At the LAK on r2SCAN geometries level, a Zn atom (bonded to 4 O; 2.62 Å from the defect) at interstitial H (charge +1; as a hydroxyl; nearest metals Zn at 2.6 Å, Zn at 2.6 Å, Zn at 2.7 Å, In at 2.9 Å and Ga at 3.1 Å) in a-InGaZnO₄ (cooling rate 270 K/ps) (remark: such values missed their lab check; a learned potential made the glass; the sign means little, as η is near 1) shows a ⁶⁷Zn quadrupolar coupling constant C_Q of -21.6 MHz.